Simulation summary

Task: estimate the HSE result for rhombohedral Bi (shear strain of +2.25% between the [1-100] and [11-20] directions).
Answer: calculated band gap 0.00 eV
Measurements on unstrained Bi (R-3m) find a smallest direct gap of 0.01 eV (0 K, L-point gap of a semimetal, indirect band overlap).

Task: estimate the DD-r2SCANH result for SnCl3Br (Pmn21) (at 0.5 GPa).
Answer: calculated band gap 6.15 eV

Q: What does vdW-DF2 give for HgPb<sub>3</sub>Se<sub>2</sub>Te<sub>2</sub> (Cmmm, no. 65) ((010)-plane biaxial strain: -2.4%)?
A: The calculated band gap is 0.00 eV.

Task: estimate the r²SCAN result for LuWO<sub>4</sub> (Cmmm, no. 65).
Answer: calculated band gap 0.00 eV